Calculated properties

compound, space group, case, functional, calculated bandgap energy [eV]
(11-20)-oriented Cd3ZnS2Te2 surface, P3m1, 10.7 Å thin film, DFT (PBEsol), 1.34
MgNi6In5, C2/m, "(100) surface, 19.6 Å film", r2SCAN+rVV10, 0.00
LiMgLa2Rh2Si4, C222, -, r2SCAN meta-GGA, 0.00
PtAg2, P-3m1, -, BLYP, 0.00